Simulation summary

Crystal	Symmetry	System	Method	Result
NbSe2Br2	P-1	-	SevenNet-l3i5+D3(BJ) (machine-learned potential)	lowest zone-centre optic mode frequency (negative when imaginary) 57.70 cm⁻¹
tetragonal Pd<sub>2</sub>Ti	I4/mmm, #139	+3% uniaxial strain along [100]	EAM (force field)	lowest zone-centre optic mode frequency (negative when imaginary) 152.6 cm⁻¹
tetragonal NiCo<sub>2</sub>Nb	P4/mmm, #123	-	MACE-MPA-0 (machine-learned potential)	lowest zone-centre optic mode frequency (negative when imaginary) 164.0 cm⁻¹
NaScIn2Cl6	R3	-	PET-MAD-S 1.6 (machine-learned potential)	lowest zone-centre optic mode frequency (negative when imaginary) 28.00 cm⁻¹
trigonal Al<sub>3</sub>Ga<sub>3</sub>P<sub>5</sub>As	P3m1, #156	-	DFT-PBEsol	lowest zone-centre optic mode frequency (negative when imaginary) 44.04 cm⁻¹; directionally averaged lattice thermal conductivity κ<sub>L</sub> at 300 K 37.88 W/m-K; in-plane (⊥ c) lattice thermal conductivity at 300 K 44.41 W/m-K; average lattice thermal conductivity of the isotopically pure crystal at 300 K 38.58 W/m-K
TiAl3-type Ni<sub>3</sub>Ta	-	-1.2% biaxial strain in the (001) plane	EAM (force field)	lowest zone-centre optic mode frequency (negative when imaginary) 158.6 cm⁻¹
TaPd2Ni	P4/mmm	-3.6% biaxial strain in the (001) plane, other dimensions held	HSE03	lowest zone-centre optic mode frequency (negative when imaginary) 123.9 cm⁻¹
orthorhombic BaZnTe2O7	Ama2, #40	-2% biaxial strain parallel to (001)	DFT-PBEsol	lowest zone-centre optic mode frequency (negative when imaginary) 43.92 cm⁻¹
stannite-type AZTS	-	-	DFT-HSE06	lowest zone-centre optic mode frequency (negative when imaginary) 49.47 cm⁻¹
MgCdZnSe3	P63mc	-	DFT-PBEsol	lowest zone-centre optic mode frequency (negative when imaginary) 22.04 cm⁻¹
cubic Cr<sub>4</sub>NbHf	F-43m, #216	+1.5% biaxial strain in the (110) plane	DFT-PBEsol	lowest zone-centre optic mode frequency (negative when imaginary) 167.3 cm⁻¹
FeRh2In	P4/mmm	-1.5% uniaxial strain along [100]	DFT-HSE06	lowest zone-centre optic mode frequency (negative when imaginary) 133.3 cm⁻¹
orthorhombic Ru<sub>3</sub>CoY<sub>2</sub>P<sub>4</sub>	C222, #21	-1% biaxial strain in the (001) plane	DFT-PBEsol	lowest zone-centre optic mode frequency (negative when imaginary) 114.7 cm⁻¹
hexagonal Ti<sub>6</sub>BAs<sub>2</sub>	P-62m, #189	-	MACE-MPA-0 (machine-learned potential)	lowest zone-centre optic mode frequency (negative when imaginary) 144.0 cm⁻¹
trigonal Ta<sub>2</sub>WS<sub>5</sub>Te	P3m1, #156	-	r2SCAN+D3(BJ)	lowest zone-centre optic mode frequency (negative when imaginary) 19.74 cm⁻¹
tetragonal NiPd<sub>2</sub>V	P4/mmm, #123	on the lattice of VPd2Au	DFT-PBEsol	lowest zone-centre optic mode frequency (negative when imaginary) 80.33 cm⁻¹